Simulation summary

* LiSr$_2$(SO$_4$)$_2$(OH) (P3$_1$): r2SCAN V/N 13 Å³/atom